Simulation summary

Pb2Cu(OH)2Cl3 (No. 142); r2SCAN+rVV10; energy of formation -1.20 eV/atom
Zn4Al (I4/m); r2SCAN; mean Bader charge (Zn) -0.18 e; mean Bader charge (Al) 0.72 e